{"formula": "Hf4O4TeS3", "sg": "I4mm", "case": "I4mm ordering, 43% unlike pairs", "xc": "rev-vdW-DF2", "energy relative to the I4mm order with 57% unlike pairs [meV/atom]": -0.002}